[DFT-PBEsol] TiRbPBr2(11-20) (#187), slab thickness = 4.2 Å: ionization potential (IP) = 3.53 eV
[DFT-r2SCAN] HfZr2N3 (P-3m1), Ta substituting for Zr, 1 in 8: lattice parameter a = 3.213 Å, cell length c = 7.888 Å, average nearest-neighbor distance at the 6-coordinate dopant site = 2.255 Å, volumetric strain based on volume per atom = -1.120 %
[DFT-PBE] Al4PAsSb2 (#160), Si at the P position, substituted fraction x = 1/4: substitution energy E_sub = 1.61 eV
[DFT-PBE] Nb3As3IBr2 (Cm): formation energy from the elements = -0.34 eV atom⁻¹